Calculated properties

Q: What does rev-vdW-DF2 give for SiH2Cl adsorbed on Si-terminated TaSi2(10-12) precovered with 3.9 N(CH3)2 per nm² (1.53 nm² cell) (remark: the layer rearranges into a higher form than its reference, and a lower one may exist)?
A: The minimum bond length from adsorbed-species silicon to surface tantalum is 2.69 angstrom, the shortest bond from adsorbate Si to surface Si is 2.73 angstrom, the minimum bond length from adsorbed-species hydrogen to surface tantalum is 1.88 angstrom, the r_max(Si–H), adsorbate-internal bonds is 1.70 angstrom and the d(Si–Cl) in the adsorbate is 2.20 angstrom.